Computed values

Q: What does r²SCAN+D3(BJ) give for monoclinic Mo1 S4 Te2 W2 [Cm] (uniaxially strained by +2% along [010])?
A: The m_h* (harmonic average over directions) is 0.791 m₀, the strain energy is 4.453 meV per atom and the uniaxial tensile stress (negative in compression) is 3.501 GPa.

Task: estimate the PBEsol result for tetragonal In1 Sb2 Sn1 [P4/mmm] ((001)-plane biaxial strain: -3%, cell clamped out of plane) (remark: doubtful: the k-mesh, or the interpolation on it, may be too coarse).
Answer: electronic DOS in a window of about ±0.2 eV centered on the Fermi energy 0.466 states/eV per atom and mean Fermi speed 9.416 10⁵ m/s

Task: estimate the MACE-MPA-0 (machine-learned potential) result for B20 CoSi [P213] (+2% uniaxial strain along [111]).
Answer: cell volume per atom 11 Å³ per atom

Q: What does RPA@r²SCAN give for RhPS [Pmn21]?
A: The ΔE_f is -0.8 eV per atom.

Q: What does AM05 give for hexagonal Ge1 Mn1 Sc1 [P-62m]?
A: The magnetic moment is 0.7 μ_B/atom.

Task: estimate the GAM result for tetragonal La5 P1 Sb4 [I4/mmm] ((001)-plane biaxial strain: +3.6%, cell clamped out of plane).
Answer: strain energy 23.17 meV per atom and average in-plane stress (σ_xx + σ_yy)/2 (tensile > 0) 3.276 GPa

Q: What does rev-vdW-DF2 give for 1T-HfS2 [P-3m1] (-1% uniaxial strain along [0001])?
A: The m_h* (harmonic average over directions) is 0.665 m₀, the strain energy is 0.391 meV per atom and the uniaxial tensile stress (negative in compression) is -0.424 GPa.

Task: estimate the r²SCAN+D3(BJ) result for trigonal Al2 In2 S1 Te3 [P3m1].
Answer: cell volume per atom 31 Å³ per atom

Task: estimate the r2SCAN result for orthorhombic Co1 Mn5 Pt6 [Cmmm].
Answer: electronic DOS in a window of about ±0.4 eV centered on the Fermi energy 0.494 states/eV per atom, spin polarization ratio near the Fermi energy -4.50 % and largest local magnetic moment (spin contribution) 3.975 μB

Task: estimate the SevenNet-l3i5+D3(BJ) (machine-learned potential) result for Zn4PbGeO8 [C2/m].
Answer: ΔE_f -1.4 eV per atom

Q: What does HSE06 give for rhombohedral Cd1 I3 Na1 [R-3] (+1% (0001) biaxial strain)?
A: The theoretical VBM–CBM gap is 3.3 eV.

Task: estimate the HSE06+D3 result for triclinic C₂₀H₁₆Br₂ [P-1] (-0.8% (001) biaxial strain).
Answer: theoretical VBM–CBM gap 4.2 eV